Calculated properties

Task: estimate the DFT-r2SCAN result for the (001) surface of RuSbS (space group P21/c) (ending in Sb over S).
Answer: electron work function 4.74 eV

Task: estimate the DFT-r2SCAN result for the cubic Zr$_{2}$Co$_{6}$B (100) surface (space group Fm$\bar{3}$m) (outermost layer Co$_{4}$B, subsurface Co).
Answer: electron work function 4.81 eV

Q: What does DFT-r2SCAN give for the monoclinic CeCoGa (20$\bar{1}$) surface (space group C2/m) (outermost layer Ce, subsurface Ga)?
A: The electron work function is 2.45 eV.

Q: What does r2SCAN+rVV10 give for the cubic BaBi$_{3}$ (110) surface (space group Pm$\bar{3}$m) (outermost layer BaBi, subsurface 2 Bi)?
A: The electron work function is 2.94 eV.

Q: What does DFT-r2SCAN give for the hexagonal Y$_{4}$GeN$_{3}$ (21$\bar{3}$0) surface (space group P6$_{3}$/mmc) (outermost layer Ge (out of Y$_{2}$GeN$_{2}$), subsurface 2 Y (out of Y$_{4}$N$_{2}$), 2 N (out of Y$_{2}$GeN$_{2}$), Y$_{2}$Ge (out of Y$_{2}$GeN$_{2}$), Y$_{2}$N$_{2}$ (out of Y$_{4}$N$_{2}$), Y$_{2}$N$_{2}$ (out of Y$_{2}$GeN$_{2}$) and Y$_{2}$GeN$_{2}$)?
A: The electron work function is 2.27 eV.

Q: What does r2SCAN+rVV10 give for the (111) surface of CeSb2 (space group Cmce) (ending in Sb over Sb and Sb)?
A: The electron work function is 3.99 eV.

Q: What does DFT-r2SCAN give for the (001) surface of TmAu3 (space group Pmmn) (ending in 2 Au over TmAu)?
A: The electron work function is 4.33 eV.

Task: estimate the DFT-r2SCAN result for the (100) surface of Mo2Si (space group I4/mcm) (ending in Mo over Si).
Answer: electron work function 4.09 eV

Task: estimate the r2SCAN+rVV10 result for the (111) surface of In4Sb3As (space group P-43m) (ending in half a plane of In over In).
Answer: electron work function 4.19 eV

Task: estimate the DFT-r2SCAN result for the monoclinic MoAl$_{3}$ (001) surface (space group C2/m) (outermost layer Al, subsurface Al and Mo).
Answer: electron work function 4.09 eV

Q: What does DFT-r2SCAN give for the cubic inverse perovskite Ca$_{3}$SiO (100) surface (outermost layer a half layer of Ca$_{2}$O, subsurface CaSi) (remark: The ionisation energy lies outside the usual range, so it may be wrong)?
A: The electron work function is 1.73 eV.

Q: What does DFT-r2SCAN give for the (0001) surface of Ti (space group P6/mmm) (ending in half a plane of Ti over 2 Ti)?
A: The electron work function is 3.60 eV.
Experimentally, Ti (hcp, P63/mmc) has a work function of 4.45 eV ((0001) face).

Q: What does DFT-r2SCAN give for the orthorhombic La$_{4}$As$_{3}$O$_{4}$ (100) surface (space group Amm2) (outermost layer a half layer of LaO, subsurface As)?
A: The electron work function is 2.74 eV.

Task: estimate the DFT-r2SCAN result for the Ruddlesden-Popper K$_{3}$Cu$_{2}$F$_{7}$ (103) surface (outermost layer F, subsurface a half layer of K and CuF).
Answer: electron work function 4.79 eV

Task: estimate the DFT-r2SCAN result for the β-WB (111) surface (space group Cmcm) (outermost layer B, subsurface W).
Answer: electron work function 4.78 eV

Q: What does DFT-r2SCAN give for the orthorhombic La$_{2}$Al$_{3}$Ge$_{4}$ (010) surface (space group Cmce) (outermost layer a half layer of Al, subsurface Ge)?
A: The electron work function is 4.37 eV.